At the PET-OMat-S (machine-learned potential) level, RuCu3Al5 in I-4m2, tetragonal (under uniaxial strain of +2.4% in the [100] direction, other dimensions fixed) shows an E_strain of 3.842 meV/atom and a σ_uniaxial (tensile > 0) of 3.208 GPa.
At the RPA@r2SCAN level, ScTlF6 in R-3 (remark: doubtful: it includes the strain energy of another functional's geometry) shows a ΔH_f of -3.0 eV/atom.